DFT results

rev-vdW-DF2//r2SCAN+rVV10 run on amorphous SiO2 surface bearing 4.1 OH groups per nm², reaction O-H* + Mo(NMe2)4 → O-Mo(NMe2)3* + HNMe2 (Mo(NMe2)4 = tetrakis(dimethylamido)molybdenum) at a full inhibitor layer of acetic acid (bound by AcOH + OH* → C2H3O2* + H2O; 3.4 per nm²), less one molecule per cell,, cell footprint 1.45 nm² (remark: not checked against measurements; one patch of a glass that a learned potential made; the slab has a lower form) finished: energy of the adsorbed products relative to the separated reactants = -1.34 eV, reaction energy including product desorption, relative to the separated reactants = -0.45 eV
r2SCAN+rVV10//rev-vdW-DF2 run on cleavage of hydrogen from surface-bound SiH3CH3, with SiH2CH3 and H both staying adsorbed, on CoSi2(111) terminated by silicon (remark: not checked against measurements) finished: ΔEr (each adsorbed species calculated separately) = -1.23 eV
RPBE//rev-vdW-DF2 run on CNC(CH3)NC* → CH3CNC* + CN* on Ru(0001) (remark: not checked against measurements) finished: ΔEr (each adsorbed species calculated separately) = 0.86 eV
optB88-vdW//rev-vdW-DF2 run on AlH2(N(CH3)3)* → AlH2* + N(CH3)3* on the Ir(111) surface (remark: this method puts whole depositions too far uphill; a bond is so stretched that an adsorbate may be little more than its pieces) finished: ΔEr (each adsorbed species calculated separately) = 0.29 eV
optB88-vdW//r2SCAN+rVV10 run on NH2/NH-terminated amorphous Si3N4 (4.3 NH2/nm², 4.3 NH/nm²), reaction NH2* + Si(OH)(OtBu)3 → C12H27O4Si* + NH3 (Si(OH)(OtBu)3 = tris(tert-butoxy)(hydroxy)silane), cell footprint 1.16 nm² (remark: not checked against measurements; its edge-sharing tetrahedra may be unusually reactive; one patch of a glass that a learned potential made; the gaseous product is hardly bound there; the slab has a lower form) finished: energy of the adsorbed products relative to the separated reactants = -1.81 eV
rev-vdW-DF2 run on dissociation of adsorbed SiClN(CH3)2 into adsorbed N(CH3)2 and adsorbed SiCl on the Ru/Si-terminated (110) surface of CsCl-type RuSi (remark: not checked against measurements) finished: ΔEr (each adsorbed species calculated separately) = 0.92 eV
r2SCAN+rVV10//rev-vdW-DF2 run on the reaction cyclo[CH(SiI2)CHCHCHCH]* → (Cp)* + SiI2* on Si-terminated hexagonal MoSi2(10-11) (remark: not checked against measurements; the surface itself rearranges) finished: ΔEr (each adsorbed species calculated separately) = 0.07 eV
rev-vdW-DF2 run on surface reaction Zn(C2H5)(ads) + H(ads) → Zn(ads) + C2H6(ads) on Ni(111) (remark: this method puts whole depositions too far uphill) finished: ΔEr (each adsorbed species calculated separately) = -0.02 eV
optB88-vdW//rev-vdW-DF2 run on reaction Rh(acac)(CO)2* + O* → Rh(CH3C(O)CHC(CH2)O)(CO)2* + OH* on Rh(211), acac: acetylacetonate (remark: this method puts whole depositions too far uphill) finished: ΔEr (each adsorbed species calculated separately) = -0.31 eV
r2SCAN+rVV10//rev-vdW-DF2 run on Mo(NH2)I3* + H* → Mo(NH2)I2* + HI* on the Mo/N-terminated β-Mo2N(001) surface (remark: this method puts whole depositions too far uphill; the program warned about an electronic state; close to its periodic image, so may depend on the cell's size) finished: ΔEr (each adsorbed species calculated separately) = 2.03 eV
r2SCAN+rVV10 run on bare Cu(111), reaction Ru(EtCp)2 → C14H17Ru* + H* (by C-H scission; Ru(EtCp)2 = bis(ethylcyclopentadienyl)ruthenium) at a full inhibitor layer of 3-hexyne (bound by hexyne → C6H9* + ½ H2; 2.7 per nm²), 1.48 nm² cell (remark: not checked against measurements; the inhibitors move aside, over an unknown barrier) finished: energy of the adsorbed products relative to the separated reactants = 0.37 eV
r2SCAN+rVV10//rev-vdW-DF2 run on the reaction SiHCl3* → SiCl3* + H* on Si-terminated HfSi(210) (axes b < c < a) (remark: not checked against measurements) finished: ΔEr (each adsorbed species calculated separately) = -0.31 eV
r2SCAN+rVV10 run on bare W(110), reaction SiHMe3 → SiMe3* + H* (dissociative adsorption), 1.13 nm² cell (remark: not checked against measurements) finished: reaction energy relative to the separated reactants = -2.35 eV
r2SCAN+rVV10//rev-vdW-DF2 run on reaction of adsorbed N(CH3)2 with adsorbed N2H4 to form adsorbed HN(CH3)2 and NH2NH on Mo(111) (remark: not checked against measurements) finished: ΔEr (each adsorbed species calculated separately) = -0.51 eV
r2SCAN+rVV10//rev-vdW-DF2 run on Ru(CH3C(CH2)C(CH2)CH2)* → Ru* + CH3C(CH2)C(CH2)CH2* on the Al-terminated RuAl(100) surface (remark: this method puts whole depositions too far uphill) finished: ΔEr (each adsorbed species calculated separately) = 0.84 eV
optB88-vdW//r2SCAN+rVV10 run on bare (100) face of TiN, reaction [C4H9S]* + MoOF4 → F* + [C4H9S]MoOF3* at a full inhibitor layer of butanethiol (bound by BuSH → C4H9S* + ½ H2; 5.6 per nm²), cell footprint 1.78 nm² (remark: not checked against measurements; in the adsorbed product the ligand only bridges to the surface; other bonds change too; the reference layer relaxed to a lower form) finished: energy of the adsorbed products relative to the separated reactants = -1.02 eV